{"compound": "Pd4Cu3Al2", "space_group": "P-3m1", "system": "(10-11) surface, 9.9 Å film", "method": "r2SCAN+SOC", "workfunction [eV]": 4.43}